Calculated properties

With RPBE, we obtain for Hf2Si4TiZr (space group Pm, No. 6) (biaxially strained by +0.8% in the (010) plane) a calculated band gap Eg of 0.00 eV.